Calculated properties

At the SG4 level, ZrTiTa<sub>10</sub> in C2/m, #12 (remark: doubtful: it includes the strain energy of another functional's geometry) shows an enthalpy of mixing ΔH<sub>mix</sub> from the Cmmm end members TiTa<sub>5</sub> and ZrTa<sub>5</sub> of 4.426 meV/atom.